Compound & Symmetry & Case & Method & Direction-averaged μ_e at 300 K [cm² V⁻¹ s⁻¹] & μ_n (∥ strain plane, avg., 300 K) [cm² V⁻¹ s⁻¹] & μ_e,⊥(300 K) along the strain-plane normal [cm² V⁻¹ s⁻¹] & μ_p at 300 K (isotropic average) [cm² V⁻¹ s⁻¹] & Average hole mobility in the strained plane at 300 K [cm² V⁻¹ s⁻¹] & μ_p normal to the strained plane at 300 K [cm² V⁻¹ s⁻¹] \\
\hline
SrAl2C2 & P-3m1 & +0.8% biaxial strain in the (0001) plane & PBEsol on HSE06 bands + SOC & 184.0 & 229.3 & 93.40 & 59.71 & 71.81 & 35.51 \\